When ordered MoS0.5Se0.5Te [C2/m] is calculated with PET-MAD-S 1.6+D3(BJ) (machine-learned potential), the Voigt–Reuss–Hill shear modulus is 28.23 GPa, the Young's modulus (Voigt–Reuss–Hill average) is 68.20 GPa and the polycrystalline Poisson's ratio ν (Hill average) is 0.208.

When Ta$_3$PdPt$_2$ [P4/mmm] is calculated with PET-MAD-S 1.6 (machine-learned potential), the Voigt–Reuss–Hill shear modulus is 102.1 GPa, the Young's modulus (Voigt–Reuss–Hill average) is 266.1 GPa, the elastic stiffness coefficient c$_{11}$ is 411.4 GPa, the elastic stiffness coefficient c$_{12}$ is 96.64 GPa, the elastic stiffness coefficient c$_{13}$ is 157.9 GPa and the elastic stiffness coefficient c$_{33}$ is 384.2 GPa.

We ran PBEsol+D3(BJ) on Ca3PClBr2 [P4/mmm] and found that its Voigt–Reuss–Hill shear modulus is 28.88 GPa, its Young's modulus (Voigt–Reuss–Hill average) is 71.10 GPa, its elastic stiffness coefficient c$_{11}$ is 112.8 GPa, its elastic stiffness coefficient c$_{12}$ is 11.99 GPa, its elastic stiffness coefficient c$_{13}$ is 10.00 GPa and its elastic stiffness coefficient c$_{33}$ is 107.2 GPa.

When Ba$_2$ZnAsBi [P2$_1$/m] is calculated with SevenNet-0 (machine-learned potential), the Voigt–Reuss–Hill shear modulus is 11.15 GPa, the Young's modulus (Voigt–Reuss–Hill average) is 29.25 GPa, the frequency of the highest optical mode at Γ in the computed cell is 205.7 1/cm, the polycrystalline Poisson's ratio ν (Hill average) is 0.312, the v$_L$ (polycrystal) is 2.720 km s⁻¹ and the polycrystalline transverse sound velocity is 1.422 km s⁻¹.

We ran PET-OMat-S+D3(BJ) (machine-learned potential) on CaCuAuSiSe4 [C2] and found that its Voigt–Reuss–Hill shear modulus is 12.36 GPa, its Young's modulus (Voigt–Reuss–Hill average) is 33.81 GPa, its frequency of the highest optical mode at Γ in the computed cell is 406.6 1/cm, its polycrystalline Poisson's ratio ν (Hill average) is 0.367, its v$_L$ (polycrystal) is 3.129 km s⁻¹ and its polycrystalline transverse sound velocity is 1.433 km s⁻¹.

We ran GGA-PBEsol on PbSnSSe [R3m] and found that its Voigt–Reuss–Hill shear modulus is 32.17 GPa, its Young's modulus (Voigt–Reuss–Hill average) is 81.32 GPa, its elastic stiffness coefficient c$_{11}$ is 98.01 GPa, its elastic stiffness coefficient c$_{12}$ is 29.43 GPa, its elastic stiffness coefficient c$_{13}$ is 44.78 GPa and its elastic stiffness coefficient c$_{33}$ is 82.91 GPa.

We ran GGA-PBEsol on B$_3$N$_2$P [I$\bar{4}$m2] and found that its Voigt–Reuss–Hill shear modulus is 252.4 GPa, its Young's modulus (Voigt–Reuss–Hill average) is 579.5 GPa, its elastic stiffness coefficient c$_{11}$ is 612.1 GPa, its elastic stiffness coefficient c$_{12}$ is 52.30 GPa and its elastic stiffness coefficient c$_{13}$ is 143.4 GPa.

We ran MACE-MPA-0 (machine-learned potential) on Gd2Bi2S3O3 [Cm] and found that its Voigt–Reuss–Hill shear modulus is 14.96 GPa, its Young's modulus (Voigt–Reuss–Hill average) is 39.87 GPa, its frequency of the highest optical mode at Γ in the computed cell is 515.2 1/cm, its polycrystalline Poisson's ratio ν (Hill average) is 0.333, its v$_L$ (polycrystal) is 3.099 km s⁻¹ and its polycrystalline transverse sound velocity is 1.552 km s⁻¹.

We ran MACE-MPA-0 (machine-learned potential) on MgLaPt [P4/nmm] and found that its Voigt–Reuss–Hill shear modulus is 19.93 GPa, its Young's modulus (Voigt–Reuss–Hill average) is 53.79 GPa, its elastic stiffness coefficient c$_{11}$ is 82.11 GPa, its elastic stiffness coefficient c$_{12}$ is 61.20 GPa, its elastic stiffness coefficient c$_{13}$ is 49.85 GPa and its elastic stiffness coefficient c$_{33}$ is 62.89 GPa.

We ran PET-MAD-S 1.6 (machine-learned potential) on antiperovskite Sr$_3$NBi and found that its Voigt–Reuss–Hill shear modulus is 36.56 GPa, its Young's modulus (Voigt–Reuss–Hill average) is 86.42 GPa, its elastic stiffness coefficient c$_{11}$ is 93.96 GPa, its elastic stiffness coefficient c$_{12}$ is 20.91 GPa, its elastic stiffness coefficient c$_{44}$ is 36.58 GPa and its polycrystalline Poisson's ratio ν (Hill average) is 0.182.

We ran PET-OMat-S (machine-learned potential) on CoPt$_5$Ni$_6$ [Immm] and found that its Voigt–Reuss–Hill shear modulus is 85.43 GPa, its Young's modulus (Voigt–Reuss–Hill average) is 224.7 GPa, its polycrystalline Poisson's ratio ν (Hill average) is 0.315, its v$_L$ (polycrystal) is 4.621 km s⁻¹, its polycrystalline transverse sound velocity is 2.402 km s⁻¹ and its θ$_D$ from the mean sound velocity is 340.7 K.

We ran MACE-MPA-0+D3(BJ) (machine-learned potential) on InGaSTe [P$\bar{3}$m1] and found that its Voigt–Reuss–Hill shear modulus is 7.79 GPa, its Young's modulus (Voigt–Reuss–Hill average) is 20.83 GPa, its elastic stiffness coefficient c$_{11}$ is 42.86 GPa, its elastic stiffness coefficient c$_{12}$ is 22.43 GPa, its elastic stiffness coefficient c$_{13}$ is 10.48 GPa and its elastic stiffness coefficient c$_{33}$ is 28.10 GPa.